Computed values

At the HSE06 with r2SCAN's spin-orbit shift level, monolayer MoSTe stacked on monolayer PtSe2 shows a calculated band gap E_g of PtSe2 of 1.741 eV and a calculated band gap E_g of MoSTe of 1.490 eV. At the HSE06 with r2SCAN's spin-orbit shift level, monolayer WSi2N4 stacked on monolayer MoSi2N4 shows a calculated band gap E_g of MoSi2N4 of 2.396 eV and a calculated band gap E_g of WSi2N4 of 2.730 eV. According to HSE06 with r2SCAN's spin-orbit shift, monolayer PtSeS stacked on monolayer GaSe has a calculated band gap E_g of GaSe of 2.983 eV and a calculated band gap E_g of PtSeS of 2.111 eV. According to HSE06 with r2SCAN's spin-orbit shift, monolayer SnS2 stacked on monolayer BiOI has a calculated band gap E_g of BiOI of 2.015 eV and a calculated band gap E_g of SnS2 of 2.457 eV. According to HSE06 with r2SCAN's spin-orbit shift, monolayer PtS2 stacked on monolayer PtTeSe has a calculated band gap E_g of PtTeSe of 1.131 eV and a calculated band gap E_g of PtS2 of 2.621 eV. According to HSE06 with r2SCAN's spin-orbit shift, monolayer PtTeSe stacked on monolayer phosphorene has a calculated band gap E_g of phosphorene of 1.554 eV and a calculated band gap E_g of PtTeSe of 1.131 eV. According to HSE06 with r2SCAN's spin-orbit shift, monolayer BiOI stacked on monolayer HfS2 has a calculated band gap E_g of HfS2 of 2.007 eV and a calculated band gap E_g of BiOI of 2.015 eV. At the HSE06 with r2SCAN's spin-orbit shift level, WSeS on Mo0.25W0.75Se2 shows a calculated band gap E_g of Mo0.25W0.75Se2 of 1.741 eV and a calculated band gap E_g of WSeS of 1.904 eV. According to HSE06 with r2SCAN's spin-orbit shift, monolayer PtSe2 stacked on monolayer HfS2 has a calculated band gap E_g of HfS2 of 2.007 eV and a calculated band gap E_g of PtSe2 of 1.741 eV. At the HSE06 with r2SCAN's spin-orbit shift level, monolayer WTeS stacked on monolayer WSe2 shows a calculated band gap E_g of WSe2 of 1.720 eV and a calculated band gap E_g of WTeS of 1.649 eV. According to HSE06 with r2SCAN's spin-orbit shift, monolayer PtSeTe stacked on monolayer MoxW1−xSe2 (x = 0.75) has a calculated band gap E_g of Mo0.75W0.25Se2 of 1.776 eV and a calculated band gap E_g of PtSeTe of 1.131 eV. At the HSE06 with r2SCAN's spin-orbit shift level, monolayer HfSe2 stacked on monolayer MoSe2 shows a calculated band gap E_g of MoSe2 of 1.795 eV and a calculated band gap E_g of HfSe2 of 1.132 eV. At the HSE06 with r2SCAN's spin-orbit shift level, monolayer WS2 stacked on monolayer ZnPS3 shows a calculated band gap E_g of ZnPS3 of 3.430 eV and a calculated band gap E_g of WS2 of 2.044 eV. According to HSE06 with r2SCAN's spin-orbit shift, MoSe2 on HfS2 has a calculated band gap E_g of HfS2 of 2.007 eV and a calculated band gap E_g of MoSe2 of 1.795 eV. At the HSE06 with r2SCAN's spin-orbit shift level, phosphorene on MoSeS shows a calculated band gap E_g of MoSeS of 1.938 eV and a calculated band gap E_g of phosphorene of 1.554 eV. At the HSE06 with r2SCAN's spin-orbit shift level, monolayer GaS stacked on monolayer ZrSe2 shows a calculated band gap E_g of ZrSe2 of 1.075 eV and a calculated band gap E_g of GaS of 3.297 eV. At the HSE06 with r2SCAN's spin-orbit shift level, monolayer MoxW1−xS2 (x = 0.25) stacked on monolayer ZrSSe shows a calculated band gap E_g of ZrSSe of 1.376 eV and a calculated band gap E_g of Mo0.25W0.75S2 of 2.048 eV. At the HSE06 with r2SCAN's spin-orbit shift level, monolayer WSeTe stacked on monolayer PtTeSe (remark: unreliable, as it has next to no gap) shows a calculated band gap E_g of PtTeSe of 1.131 eV and a calculated band gap E_g of WSeTe of 1.493 eV. According to HSE06 with r2SCAN's spin-orbit shift, monolayer WSi2N4 stacked on monolayer SnSb2Te4 has a calculated band gap E_g of SnSb2Te4 of 0.585 eV and a calculated band gap E_g of WSi2N4 of 2.730 eV. At the HSE06 with r2SCAN's spin-orbit shift level, monolayer ZrSe2 stacked on monolayer MoSe2 shows a calculated band gap E_g of MoSe2 of 1.795 eV and a calculated band gap E_g of ZrSe2 of 1.075 eV. At the HSE06 with r2SCAN's spin-orbit shift level, MoSeTe on Mo0.5W0.5S2 shows a calculated band gap E_g of Mo0.5W0.5S2 of 2.051 eV and a calculated band gap E_g of MoSeTe of 1.592 eV. According to HSE06 with r2SCAN's spin-orbit shift, monolayer WSeS stacked on monolayer Sb2Te3 has a calculated band gap E_g of Sb2Te3 of 0.718 eV and a calculated band gap E_g of WSeS of 1.904 eV.